First-principles data

Formula & Space group & Case & Theory & Remark & Calculated band gap [eV] \\
\hline
KVSe2O8 & C2/m, monoclinic & using the KVS2O8 cell parameters & SCAN & - & 0.96 \\
NiAg2Cu2Ir2 & P1, triclinic & ordering with Cm symmetry, 46% of pairs unlike & PBEsol & - & 0.00 \\
CdHg3S4 & P-43m, cubic & - & TASK & - & 0.95 \\
KAgC2N2 & R-3m, rhombohedral & -1% axial strain in the [1-100] direction & DD-RSH-CAM & - & 7.12 \\
CsCuF6 & R-3, rhombohedral & +1.5% biaxial strain parallel to (10-10), zero out-of-plane strain & r2SCAN & - & 1.30 \\
PtF4 & I41md, tetragonal & -0.75% axial strain in the [110] direction & BLYP & - & 1.04 \\
Y4LuP5 & I4/m, tetragonal & +3% isotropic strain within the (001) plane & HSE06 & - & 0.00 \\
TaCr2B4 & Immm, orthorhombic & using the VCr2B4 cell parameters & r2SCAN & - & 0.00 \\
LiGeBiSe3 & P3m1, trigonal & ordering with P3m1 symmetry, 33% of pairs unlike & HSE06 & - & 1.37 \\
Au2HgSiSSe3 & Cm, monoclinic & - & PBE0 & - & 1.77 \\
BeCuGaSe3 & Cc, monoclinic & +1% isotropic strain within the (001) plane & HSE06 & - & 2.06 \\
GdMnSi & P4/nmm, tetragonal & - & TM & - & 0.00 \\
K4Zn4As2BiSb & I4mm, tetragonal & - & PBEsol & - & 0.00 \\
Ga5N2P2As & C2 & Imm2 order & HSE06 & - & 1.31 \\
MnPd3Zn4 & P4/mmm, tetragonal & +1% isotropic strain within the (001) plane & r2SCAN & - & 0.00 \\
Hf2Sn3Te10 & P-3m1, trigonal & -2% isotropic strain within the (0001) plane & rev-vdW-DF2 & - & 0.00 \\
MgTaPd2 & Cmmm, orthorhombic & - & TM & - & 0.00 \\
LiAgIn2Se4 & I-4, tetragonal & -1% isotropic strain within the (100) plane & HSE06 & - & 1.81 \\
SnAl2C & R-3m, rhombohedral & using the GaAl2C cell parameters & HISS & - & 0.00 \\
Au3Mg4 & I4/mmm, tetragonal & - & WC & - & 0.00 \\
TeOI2 & Pmmn, orthorhombic & - & evGW0@r2SCAN & - & 2.25 \\
Tl4SnSe8 & R3m, rhombohedral & -2.25% axial strain in the [0001] direction & PBEsol & - & 0.00 \\
Hf2MnNi3 & R-3m, rhombohedral & all spins aligned parallel & PBEsol & - & 0.00 \\
BaAu2Ge & P63/mmc, hexagonal & - & HISS & - & 0.00 \\
dimorphite (As4S3) & - & - & DD-r2SCANH & doubtful: the cell may not be fully relaxed & 3.54 \\
Na2YSbTe4 & P2/m, monoclinic & - & N12-SX & - & 1.45 \\
RbKSrCr2O8 & R3m, rhombohedral & +1.5% isotropic strain within the (0001) plane & HLE16 & - & 2.86 \\
Li2InBS4 & Ama2 & - & LDA & - & 1.23 \\
Ru6PtNi2 & P-3m1, trigonal & at 6 GPa & HSE06 & - & 0.00 \\
In3ScO6 & R-3, rhombohedral & applied [11-20]–[0001] shear of +1.8% & TASK & - & 3.45 \\
Pd6In2SnSb & P-6m2, hexagonal & - & r2SCAN & - & 0.00 \\
Rb4ZrTiAs4 & I222, orthorhombic & using the Rb4ZrTiSb4 cell parameters & HSE06 & - & 1.16 \\